Calculated properties

| Crystal | Space group | Functional | Result |
|---|---|---|---|
| Mn<sub>6</sub>TiP<sub>4</sub> | P-6m2, no. 187 | DFT-PBE | magnetization M 0.7 μ_B/atom |
| Co<sub>3</sub>Fe<sub>5</sub> | Im-3m, no. 229 | WC | DOS within ~0.2 eV of E<sub>F</sub> 0.510 states/eV per atom; spin polarisation in the vicinity of the Fermi level -32.18 %; largest single-site spin moment (m<sub>max</sub>) 2.677 μB |